Calculated properties

formula & space group & method & result \\
\hline
NiP2O7 & P21 & r2SCAN+U & rms displacement along one axis at 0 K (Ni) 0.034 Å; rms displacement along one axis at 0 K (P) 0.039 Å; rms displacement along one axis at 0 K (O) 0.056 Å \\
NdP3O9 & C2221 & DFT-r2SCAN & rms displacement along one axis at 0 K (Nd) 0.032 Å; rms displacement along one axis at 0 K (P) 0.042 Å; rms displacement along one axis at 0 K (O) 0.064 Å \\
BaAu2SiS4 & I222 & r2SCAN+rVV10 & rms displacement along one axis at 0 K (Ba) 0.047 Å; rms displacement along one axis at 0 K (Au) 0.041 Å; rms displacement along one axis at 0 K (Si) 0.050 Å; rms displacement along one axis at 0 K (S) 0.054 Å \\
Cd2OS & Cmc21 & DFT-r2SCAN & rms displacement along one axis at 0 K (Cd) 0.044 Å; rms displacement along one axis at 0 K (O) 0.060 Å; rms displacement along one axis at 0 K (S) 0.055 Å \\
Bi2NiInO6 & Pc & r2SCAN+U & rms displacement along one axis at 0 K (Bi) 0.031 Å; rms displacement along one axis at 0 K (Ni) 0.040 Å; rms displacement along one axis at 0 K (In) 0.033 Å; rms displacement along one axis at 0 K (O) 0.059 Å \\
MnGaSe3 & Cmc21 & r2SCAN+rVV10 & rms displacement along one axis at 0 K (Mn) 0.047 Å; rms displacement along one axis at 0 K (Ga) 0.045 Å; rms displacement along one axis at 0 K (Se) 0.045 Å \\
Sr2YMnS5 (strontium yttrium manganese sulfide) & Cmc21 & DFT-r2SCAN & rms displacement along one axis at 0 K (Sr) 0.046 Å; rms displacement along one axis at 0 K (Y) 0.041 Å; rms displacement along one axis at 0 K (Mn) 0.049 Å; rms displacement along one axis at 0 K (S) 0.056 Å \\
Cu2CdGeSeS3 & Cm & DFT-r2SCAN & rms displacement along one axis at 0 K (Cu) 0.054 Å; rms displacement along one axis at 0 K (Cd) 0.046 Å; rms displacement along one axis at 0 K (Ge) 0.041 Å; rms displacement along one axis at 0 K (Se) 0.043 Å; rms displacement along one axis at 0 K (S) 0.051 Å \\
Mg2MoO4(SeO3) & P21 & DFT-r2SCAN & rms displacement along one axis at 0 K (Mg) 0.053 Å; rms displacement along one axis at 0 K (Mo) 0.037 Å; rms displacement along one axis at 0 K (Se) 0.039 Å; rms displacement along one axis at 0 K (O) 0.064 Å \\
SnO(SO4) & C2/c & DFT-r2SCAN & rms displacement along one axis at 0 K (Sn) 0.033 Å; rms displacement along one axis at 0 K (S) 0.040 Å; rms displacement along one axis at 0 K (O) 0.062 Å \\
MnTi2GeO6 & R3 & r2SCAN+U & rms displacement along one axis at 0 K (Mn) 0.049 Å; rms displacement along one axis at 0 K (Ti) 0.042 Å; rms displacement along one axis at 0 K (Ge) 0.041 Å; rms displacement along one axis at 0 K (O) 0.059 Å \\
Tl(NH3)2Cl & C2/c & r2SCAN+rVV10 & rms displacement along one axis at 0 K (Tl) 0.053 Å; rms displacement along one axis at 0 K (N) 0.089 Å; rms displacement along one axis at 0 K (H) 0.178 Å; rms displacement along one axis at 0 K (Cl) 0.072 Å \\
Ag2HgSiTe3Se & Cm & r2SCAN+rVV10 & rms displacement along one axis at 0 K (Ag) 0.057 Å; rms displacement along one axis at 0 K (Hg) 0.049 Å; rms displacement along one axis at 0 K (Si) 0.052 Å; rms displacement along one axis at 0 K (Te) 0.044 Å; rms displacement along one axis at 0 K (Se) 0.048 Å \\
TiVO4 (titanium vanadium oxide) & Pmn21 & r2SCAN+U & rms displacement along one axis at 0 K (Ti) 0.039 Å; rms displacement along one axis at 0 K (V) 0.037 Å; rms displacement along one axis at 0 K (O) 0.056 Å \\
AlIrBr6 (aluminum iridium bromide) & C2 & r2SCAN+rVV10 & rms displacement along one axis at 0 K (Al) 0.053 Å; rms displacement along one axis at 0 K (Ir) 0.031 Å; rms displacement along one axis at 0 K (Br) 0.045 Å \\
Cu2GeTe3 & Imm2 & r2SCAN+rVV10 & rms displacement along one axis at 0 K (Cu) 0.051 Å; rms displacement along one axis at 0 K (Ge) 0.044 Å; rms displacement along one axis at 0 K (Te) 0.039 Å \\
Cu2ZnSiTe2Se2 & Fmm2 & DFT-r2SCAN & rms displacement along one axis at 0 K (Cu) 0.052 Å; rms displacement along one axis at 0 K (Zn) 0.051 Å; rms displacement along one axis at 0 K (Si) 0.049 Å; rms displacement along one axis at 0 K (Te) 0.038 Å; rms displacement along one axis at 0 K (Se) 0.042 Å \\
Tl2CdGeTe4 & I-42m & r2SCAN+rVV10 & rms displacement along one axis at 0 K (Tl) 0.051 Å; rms displacement along one axis at 0 K (Cd) 0.050 Å; rms displacement along one axis at 0 K (Ge) 0.045 Å; rms displacement along one axis at 0 K (Te) 0.044 Å \\
Al5As2PSe3 & Pmm2 & DFT-r2SCAN & rms displacement along one axis at 0 K (Al) 0.052 Å; rms displacement along one axis at 0 K (As) 0.041 Å; rms displacement along one axis at 0 K (P) 0.049 Å; rms displacement along one axis at 0 K (Se) 0.045 Å \\
CuGaBrCl3 & P1 & r2SCAN+rVV10 & rms displacement along one axis at 0 K (Cu) 0.063 Å; rms displacement along one axis at 0 K (Ga) 0.049 Å; rms displacement along one axis at 0 K (Br) 0.053 Å; rms displacement along one axis at 0 K (Cl) 0.064 Å \\
MnCrVS4 (manganese chromium vanadium sulfide) & Cm & DFT-r2SCAN & rms displacement along one axis at 0 K (Mn) 0.046 Å; rms displacement along one axis at 0 K (Cr) 0.042 Å; rms displacement along one axis at 0 K (V) 0.044 Å; rms displacement along one axis at 0 K (S) 0.048 Å \\
CaNb3O8 (calcium niobium oxide) & Cm & DFT-r2SCAN & rms displacement along one axis at 0 K (Ca) 0.045 Å; rms displacement along one axis at 0 K (Nb) 0.034 Å; rms displacement along one axis at 0 K (O) 0.061 Å \\
ZnGaAlTeSe3 & P1 & r2SCAN+rVV10 & rms displacement along one axis at 0 K (Zn) 0.049 Å; rms displacement along one axis at 0 K (Ga) 0.045 Å; rms displacement along one axis at 0 K (Al) 0.052 Å; rms displacement along one axis at 0 K (Te) 0.039 Å; rms displacement along one axis at 0 K (Se) 0.044 Å \\
KNiP3O9 & R3 & r2SCAN+U & rms displacement along one axis at 0 K (K) 0.064 Å; rms displacement along one axis at 0 K (Ni) 0.040 Å; rms displacement along one axis at 0 K (P) 0.042 Å; rms displacement along one axis at 0 K (O) 0.059 Å \\